Simulation summary

- tetragonal Mg₂TaPd₉ (No. 123): MS-PBEl density of states within about 0.4 eV of the Fermi level 0.699 states/eV per atom
- tetragonal Hf₂ZrNi (No. 123), substitutional Au on the Ni site, 1 in 8: AM05 density of states within about 0.4 eV of the Fermi level 0.963 states/eV per atom